Calculated properties

Calculations on In-site-doped InSb (F-43m) with 4.5×10²⁰ Ge atoms per cm³ (3.12% of that sublattice) (neutral dopant repeated periodically, cell clamped at the dopant-free r2SCAN+rVV10 lattice, SO coupling ignored) with TASK on r²SCAN geometries (remark: the same calculation in HSE06 missed its lab check) yield a calculated change in the band gap (undoped host with as many electrons in jellium) of -0.010 eV. With LAK on r²SCAN geometries, we obtain for InN (hexagonal, P63mc) with 6.25% Ge occupancy on the In site (2.0×10²¹ cm⁻³) (periodic neutral impurities, r2SCAN lattice of the undoped host, spin-orbit coupling neglected) (remark: the same calculation in HSE06 missed its lab check) a calculated change in the band gap (undoped host with as many electrons in jellium) of -0.041 eV, a rise of the absorption edge (undoped host with as many electrons in jellium) of 2.250 eV, an optical effective mass (undoped host with as many electrons in jellium) of 0.556 m_e and a unscreened plasma energy (undoped host with as many electrons in jellium) of 2.23 eV. Calculations on anatase TiO2 (I41/amd) with Sb on 6.25% of the Ti sites (1.8×10²¹ cm⁻³) (periodic array of neutral dopants, at the undoped r2SCAN lattice, no spin-orbit coupling) with TASK on r²SCAN geometries (remark: the same calculation in HSE06 missed its lab check) yield a calculated change in the band gap (undoped host with as many electrons in jellium) of 0.104 eV, an optical effective mass (undoped host with as many electrons in jellium) of 1.13 m_e and a unscreened plasma energy (undoped host with as many electrons in jellium) of 1.50 eV. With r2SCAN, we obtain for Ge-substituted InGaZnO₄ (R3m, 11.1% of the Zn sublattice, 1.4×10²¹ cm⁻³) (ordered uncharged dopants of point symmetry m, crystal with separate gallium and zinc layers, r2SCAN-optimized lattice of the undoped material, spin-orbit effects ignored) (remark: the same calculation in HSE06 missed its lab check) a calculated change in the band gap (undoped host with as many electrons in jellium) of -0.001 eV, a rise of the absorption edge (undoped host with as many electrons in jellium) of 1.893 eV, an optical effective mass (undoped host with as many electrons in jellium) of 0.633 m_e and a unscreened plasma energy (undoped host with as many electrons in jellium) of 2.44 eV. With LAK on r²SCAN+rVV10 geometries, we obtain for MoSe₂ (2H polytype, P63/mmc) containing 6.7×10²⁰ Ti atoms per cm³ on 4.17% of its Mo lattice sites (periodically doped bulk layered solid, neutral dopants, cell held at the pristine r2SCAN+rVV10 size and shape, no spin-orbit interaction) (remark: the same calculation in HSE06 missed its lab check) a calculated change in the band gap (undoped host with as many holes in jellium) of 0.003 eV. Calculations on I-doped SnO₂ (P42/mnm, 3.12% of O sites substituted, 1.7×10²¹ cm⁻³) (neutral dopants in periodic images, cell of undoped host at r2SCAN, Cs, no SOC) with HSE06 on r²SCAN geometries (remark: this method missed its lab check; the host is distorted throughout the cell; another form is close in energy, and other methods may prefer it) yield a calculated change in the band gap (undoped host with as many electrons in jellium) of -0.156 eV, a rise of the absorption edge (undoped host with as many electrons in jellium) of 1.752 eV, an optical effective mass (undoped host with as many electrons in jellium) of 0.418 m_e and a unscreened plasma energy (undoped host with as many electrons in jellium) of 2.38 eV. With TASK on r²SCAN geometries, we obtain for In2O3 (Ia-3) with I on 1.04% of the O sites (4.8×10²⁰ cm⁻³) (periodic array of neutral dopants, at the undoped r2SCAN lattice, no spin-orbit coupling) (remark: the same calculation in HSE06 missed its lab check) a calculated change in the band gap (undoped host with as many electrons in jellium) of -0.025 eV, a rise of the absorption edge (undoped host with as many electrons in jellium) of 0.746 eV, an optical effective mass (undoped host with as many electrons in jellium) of 0.344 m_e and a unscreened plasma energy (undoped host with as many electrons in jellium) of 1.38 eV. Calculations on SnO2 (P42/mnm) with As on 2.08% of the Sn sites (5.7×10²⁰ cm⁻³) (periodic array of neutral dopants, at the undoped r2SCAN lattice, no spin-orbit coupling) with TASK on r²SCAN geometries (remark: the same calculation in HSE06 missed its lab check) yield a calculated change in the band gap (undoped host with as many electrons in jellium) of -0.010 eV, a rise of the absorption edge (undoped host with as many electrons in jellium) of 0.949 eV, an optical effective mass (undoped host with as many electrons in jellium) of 0.357 m_e and a unscreened plasma energy (undoped host with as many electrons in jellium) of 1.49 eV.